## Er6Cu16Al7 in Fm-3m
DFT (r2SCAN) results
formation energy per atom: -0.42 eV atom⁻¹

## Ta2MnOs in Fm-3m
DFT (r2SCAN) results
formation energy per atom: -0.25 eV atom⁻¹